DFT results

1. Y2ScInN4 in Cmmm, at 2 GPa: PBEsol lowest zone-centre optic mode frequency (negative when imaginary) 91.67 cm^-1